Computed values

| formula | symmetry | case | method | result |
|---|---|---|---|---|
| C2 In1 La6 Zn1 | P4/mmm, no. 123 | - | AM05 | average DOS within approximately ±0.2 eV of the Fermi level 1.007 states/eV per atom |
| Mg3 Se1 Te2 | P3m1, no. 156 | biaxial ε_∥ = +0.5%, (0001) plane | DFT-LDA | strain energy 0.391 meV atom⁻¹; ⟨σ_∥⟩ (tension positive) 0.405 GPa |